Calculated properties

r2SCAN+rVV10 run on ordered Hf₀.₂₅Ti₀.₇₅O₂ in P-1 finished: net magnetization = 0.00 μB/atom
PBEsol run on Ti3C in P-6m2, (10-14) surface finished: surface energy γ = 2.41 J m⁻²
DD-r2SCANH with spin-orbit coupling run on lithium protactinium oxide (LiPa₃O₈) in Pm-3m finished: DD-r2SCANH minimum direct gap minus fundamental gap = 0.09 eV
r2SCAN run on KBaScMoO6 in F-43m finished: mean atomic volume = 13.2 Å³ per atom
r2SCAN run on cesium gallium arsenide (Cs₃Ga₁₃As₁₀) in P4₂/mmc finished: net magnetization = 0.00 μB/atom
r2SCAN run on LaRuSi2 in Cmcm, elements: metals finished: formation energy of the most stable exchange antisite pair = 2.17 eV
r2SCAN run on Sc₂Ge₂O₇ in C2/c finished: theoretical density = 4.21 g/cm³, formation energy ΔE_cp relative to the most competing phases = 10 meV/atom, crystal binding energy relative to isolated atoms = 6.01 eV/atom
r2SCAN run on rubidium oxide (Rb₂O₂) in P-62m finished: mean atomic volume = 21.0 Å³ per atom
r2SCAN+rVV10 run on Zn2Ge3As2Te in P-4m2 finished: net magnetization = 0.00 μB/atom
r2SCAN run on Hf in Amm2 finished: net magnetization = 0.00 μB/atom
r2SCAN+rVV10 run on niobium sulfide (NbS) in P4/nmm, (001) slab finished: surface energy γ = 0.53 J m⁻²
r2SCAN+rVV10 run on AgBOS in P21 finished: mean atomic volume = 15.7 Å³ per atom
r2SCAN run on Sr₇Sn₂₃Sb₂O₃₂ in P1 finished: theoretical density = 5.67 g/cm³, formation energy ΔE_cp relative to the most competing phases = 114 meV/atom, crystal binding energy relative to isolated atoms = 4.59 eV/atom
DD-RSH-CAM with spin-orbit coupling run on YSbO3 in P21/c finished: computed energy band gap = 4.48 eV
HSE06 run on Ca₃Ga₂Hf₂SiO₁₂ in I4₁/acd finished: computed E_g^dir = 5.77 eV
r2SCAN run on W-Fe-Al compound W₉FeAl in P4/nmm finished: elastic shear modulus = 149 GPa, tensile modulus = 377 GPa
r2SCAN+rVV10 run on Na₄BC₁₁(BH₄)₂ in C2 finished: elastic shear modulus = 61 GPa, tensile modulus = 148 GPa
r2SCAN run on lanthanum aluminum iridium oxide (La₂AlIrO₆) in P2₁/c, (112) slab finished: ionisation energy = 4.80 eV
r2SCAN run on GaZr2O4(AsO4) in I-4 finished: computed energy band gap = 4.18 eV
r2SCAN run on Zr4BN in P-4m2, (110) surface finished: E_vac − E_F = 3.64 eV
r2SCAN run on Zr₂₄Sn₇PoO₆₄ in P-43m finished: net magnetization = 0.00 μB/atom
r2SCAN run on TiGe2O6 in Pbcn finished: theoretical density = 5.55 g/cm³, formation energy ΔE_cp relative to the most competing phases = 26 meV/atom, crystal binding energy relative to isolated atoms = 5.57 eV/atom
HSE06 run on Ba₄Ti₂O₇(O₂) in Pmma finished: computed E_g^dir = 3.53 eV
r2SCAN run on Be3WO4N4F4 in Pna21 finished: E_f = -2.23 eV/atom
the study of a defect (r2SCAN, against HSE06's band edges, with one trapped carrier's self-interaction removed) run on ZnAlPS in R3m, silicon dopant on a phosphorus site finished: E_form (mid-gap Fermi level, growth conditions favoring the defect) = 1.38 eV
r2SCAN run on strontium copper protactinium oxide (Sr₂CuPaO₆) in P2₁/c finished: mean atomic volume = 13.7 Å³ per atom
r2SCAN+rVV10 run on Sc5PbB8Bi in P3m1, no spin finished: E_f = -0.75 eV/atom
r2SCAN run on YAsO4 in Cmcm finished: E_f = -2.51 eV/atom
r2SCAN run on (10-11) Ni₆Ge₂B surface in P-62m, NSP calculation finished: surface energy γ = 1.91 J m⁻²
r2SCAN run on W-Ir compound WIr₆ in P6₃/m, (11-20) slab finished: E_vac − E_F = 4.95 eV
r2SCAN+rVV10 run on potassium thallium lanthanum selenide (KTlLa₂Se₄) in R-3m finished: hydrogenic acceptor binding energy = 154.5 meV, effective acceptor Bohr radius a_A = 3.5 Å, hydrogenic donor ionization energy E_D = 107.0 meV, hydrogenic donor radius = 5.1 Å, total (electronic + ionic) dielectric constant ε_0 for screening of a point charge = 14.1
r2SCAN run on Cs5AgP2 in P63/mmc finished: computed energy band gap = 0.44 eV